First-principles data

With HISS, we obtain for near-interfacial V_O in an amorphous HfO2/InGaZnO4 bilayer, both layers amorphous (6.7 Å into the amorphous InGaZnO4 from interface 2, total charge 0, reaction: the O vacancy + H2 → 2 H on its cations) (remark: one path at one site in one model; may include a change elsewhere in the stack; the products have a lower arrangement; not checked against measurements) a final-state energy relative to the isolated neutral site and gas-phase H2 of 0.29 eV. Calculations on regular Ga-O bond near the a-Al2O3/a-InGaZn4O7 interface (0.3 Å into the amorphous InGaZn4O7 from interface 1, total charge 0, reaction: Ga-O + H2 → Ga-H + H-O) with RPBE (remark: one path at one site in one model; an end point may not be fully relaxed; the products have a lower arrangement; not checked against measurements) yield a final-state energy relative to the isolated neutral site and gas-phase H2 of 2.08 eV. With HISS, we obtain for regular Al-O bond near the a-Al2O3/a-InGaZnO4 interface (0.8 Å into the amorphous Al2O3 from interface 2, total charge 0, reaction: Al-O + H2 → Al-H + H-O) (remark: one path at one site in one model; the end is hardly a minimum; not checked against measurements) a final-state energy relative to the isolated neutral site and gas-phase H2 of 1.36 eV. Calculations on an O vacancy near the a-Al2O3/monolayer-MoS2 interface (1.5 Å into the amorphous Al2O3 from interface 1, total charge 0, reaction: the O vacancy + H2 → 2 H on its cations) with RPBE (remark: one path at one site in one model; an end point may not be fully relaxed; may include a change elsewhere in the stack; not checked against measurements) yield a final-state energy relative to the isolated neutral site and gas-phase H2 of -0.20 eV. Calculations on near-interfacial V_O in an amorphous Al2O3/In3GaZn2O8 bilayer, both layers amorphous (0.4 Å into the amorphous Al2O3 from interface 1, total charge 0, reaction: the O vacancy + H2 → 2 H on its cations) with RPBE (remark: one path at one site in one model; may include a change elsewhere in the stack; not checked against measurements) yield a final-state energy relative to the isolated neutral site and gas-phase H2 of 0.04 eV. Calculations on an O vacancy near the interface of amorphous HfO2 on amorphous In3GaZn2O8 (1.2 Å into the amorphous HfO2 from interface 2, total charge 0, reaction: the O vacancy + H2 → 2 H on its cations) with HSE06 hybrid DFT (remark: one path at one site in one model; an end point may not be fully relaxed; may include a change elsewhere in the stack; not checked against measurements) yield a final-state energy relative to the isolated neutral site and gas-phase H2 of -0.17 eV. With HISS, we obtain for a regular Ga-O bond near the interface of amorphous Al2O3 on β-Ga2O3(-201) (1.8 Å into the β-Ga2O3 from interface 1, total charge 0, reaction: Ga-O + H2 → Ga-H + H-O) (remark: one path at one site in one model; the products have a lower arrangement; not checked against measurements) a final-state energy relative to the isolated neutral site and gas-phase H2 of 3.08 eV. With HSE06 hybrid DFT, we obtain for near-interfacial V_O in an amorphous HfO2/InGa3Zn2O8 bilayer, both layers amorphous (5.5 Å into the amorphous HfO2 from interface 2, total charge 0, reaction: the O vacancy + H2 → 2 H on its cations) (remark: one path at one site in one model; the H2 is bound to the site; may include a change elsewhere in the stack; not checked against measurements) a final-state energy relative to the isolated neutral site and gas-phase H2 of -1.37 eV.